Computed values

B27 TiSi | DFT (LDA) | volume 14.1 Å3/atom